First-principles data

r²SCAN predicts that CsCl-type SmTl has a F_vib(50 K) of 11 meV/atom, a F_vib(100 K) of 0.0 meV/atom, a F_vib(200 K) of -37 meV/atom, a F_vib(298 K) of -87 meV/atom, a F_vib(600 K) of -285 meV/atom and a F_vib(1000 K) of -607 meV/atom. r²SCAN+rVV10 gives Cu2GeHgSTe3 (space group Cm) a F_vib(50 K) of 24 meV/atom, a F_vib(100 K) of 17 meV/atom, a F_vib(200 K) of -9 meV/atom, a F_vib(298 K) of -47 meV/atom, a F_vib(600 K) of -206 meV/atom and a F_vib(1000 K) of -476 meV/atom. r²SCAN predicts that Mn3Fe3Si2 (space group R3m) has a F_vib(50 K) of 43 meV/atom, a F_vib(100 K) of 41 meV/atom, a F_vib(200 K) of 29 meV/atom, a F_vib(298 K) of 8 meV/atom, a F_vib(600 K) of -100 meV/atom and a F_vib(1000 K) of -300 meV/atom. r²SCAN+rVV10 predicts that FrBaSbS4 (space group P21/m) has a F_vib(50 K) of 27 meV/atom, a F_vib(100 K) of 20 meV/atom, a F_vib(200 K) of -6 meV/atom, a F_vib(298 K) of -44 meV/atom, a F_vib(600 K) of -201 meV/atom and a F_vib(1000 K) of -469 meV/atom. r²SCAN gives BiCuNiS3 (space group P212121) a F_vib(50 K) of 37 meV/atom, a F_vib(100 K) of 33 meV/atom, a F_vib(200 K) of 15 meV/atom, a F_vib(298 K) of -13 meV/atom, a F_vib(600 K) of -141 meV/atom and a F_vib(1000 K) of -369 meV/atom. r²SCAN+U gives triclinic CoO6V2 a F_vib(50 K) of 75 meV/atom, a F_vib(100 K) of 74 meV/atom, a F_vib(200 K) of 67 meV/atom, a F_vib(298 K) of 52 meV/atom, a F_vib(600 K) of -26 meV/atom and a F_vib(1000 K) of -185 meV/atom. r²SCAN gives GeNiZr half-Heusler a F_vib(50 K) of 36 meV/atom, a F_vib(100 K) of 34 meV/atom, a F_vib(200 K) of 20 meV/atom, a F_vib(298 K) of -5 meV/atom, a F_vib(600 K) of -124 meV/atom and a F_vib(1000 K) of -340 meV/atom. r²SCAN+U gives CoCrO6W (space group P42nm) a F_vib(50 K) of 78 meV/atom, a F_vib(100 K) of 77 meV/atom, a F_vib(200 K) of 72 meV/atom, a F_vib(298 K) of 59 meV/atom, a F_vib(600 K) of -12 meV/atom and a F_vib(1000 K) of -160 meV/atom. r²SCAN predicts that antifluorite Mg2Si has a F_vib(50 K) of 43 meV/atom, a F_vib(100 K) of 41 meV/atom, a F_vib(200 K) of 30 meV/atom, a F_vib(298 K) of 8 meV/atom, a F_vib(600 K) of -98 meV/atom and a F_vib(1000 K) of -298 meV/atom. r²SCAN gives zinc-blende GeSn a F_vib(50 K) of 27 meV/atom, a F_vib(100 K) of 22 meV/atom, a F_vib(200 K) of 0.0 meV/atom, a F_vib(298 K) of -34 meV/atom, a F_vib(600 K) of -180 meV/atom and a F_vib(1000 K) of -433 meV/atom. r²SCAN predicts that C3N6Sc2 (space group R-3c) has a F_vib(50 K) of 112 meV/atom, a F_vib(100 K) of 111 meV/atom, a F_vib(200 K) of 104 meV/atom, a F_vib(298 K) of 91 meV/atom, a F_vib(600 K) of 21 meV/atom and a F_vib(1000 K) of -121 meV/atom. r²SCAN+U predicts that Br6Cs2U (space group Fm-3m) has a F_vib(50 K) of 11 meV/atom, a F_vib(100 K) of -1 meV/atom, a F_vib(200 K) of -42 meV/atom, a F_vib(298 K) of -94 meV/atom, a F_vib(600 K) of -298 meV/atom and a F_vib(1000 K) of -629 meV/atom. r²SCAN+rVV10 gives AlBrPo (space group P21/c) a F_vib(50 K) of 26 meV/atom, a F_vib(100 K) of 18 meV/atom, a F_vib(200 K) of -11 meV/atom, a F_vib(298 K) of -50 meV/atom, a F_vib(600 K) of -213 meV/atom and a F_vib(1000 K) of -488 meV/atom. r²SCAN+U predicts that BiVO(PO4) (space group P-1) has a F_vib(50 K) of 79 meV/atom, a F_vib(100 K) of 77 meV/atom, a F_vib(200 K) of 68 meV/atom, a F_vib(298 K) of 52 meV/atom, a F_vib(600 K) of -30 meV/atom and a F_vib(1000 K) of -193 meV/atom. r²SCAN predicts that Al2BaO6Te (space group C2/c) has a F_vib(50 K) of 71 meV/atom, a F_vib(100 K) of 70 meV/atom, a F_vib(200 K) of 60 meV/atom, a F_vib(298 K) of 43 meV/atom, a F_vib(600 K) of -43 meV/atom and a F_vib(1000 K) of -212 meV/atom. r²SCAN+U gives CrO8W2Y (space group P2/c) a F_vib(50 K) of 69 meV/atom, a F_vib(100 K) of 68 meV/atom, a F_vib(200 K) of 60 meV/atom, a F_vib(298 K) of 44 meV/atom, a F_vib(600 K) of -38 meV/atom and a F_vib(1000 K) of -202 meV/atom.